At the HSE06, on the structure from r2SCAN level, K2Zn(CO3)2 in R-3m, No. 166 shows a high-frequency dielectric constant (HSE06) of 2.61.